DFT results

HSEsol+SOC gives Rh$_{2}$CuGe (Fm$\bar{3}$m, no. 225) a calculated band gap of 0.00 eV.
GW (G0W0@PBE) gives HgBe3S2Se2 (Pmm2) (+1.6% biaxial strain in the (001) plane) a calculated band gap of 2.53 eV.
PET-OMAD-S (machine-learned potential) predicts that Ba$_{4}$Ca$_{4}$GaSn$_{3}$ (P1, no. 1) has a modulus of rigidity (Hill average) of 13.96 GPa, an aggregate Young's modulus Y (VRH) of 34.40 GPa, an ω$_{max}$(Γ) of the simulation cell of 167.9 cm⁻¹, a mixing enthalpy with respect to C2/m BaCaGa and C2/m BaCaSn of 0.106 meV/atom, a Hill-averaged Poisson ratio of 0.232 and a longitudinal wave speed c$_{L}$ in a polycrystal of 3.051 km/s.
r²SCAN predicts that Be$_{2}$C$_{3}$ (Pnnm, no. 58) (+3.6% uniaxial strain along [010], other dimensions held) has a mean NN distance of 1.515 Å, a minimum first-shell coordination distance d$_{min}$ of Be of 1.822 Å and a longest Be bond length in the first coordination shell of 2.401 Å.